{"formula": "Bi4Sb4S6Te5Se", "sg": "Pm", "xc": "rev-vdW-DF2", "mixing energy relative to Bi2Sb2S3Te3 and Bi2Sb2S3Se3 in the R3m structure [meV per atom]": -3.534}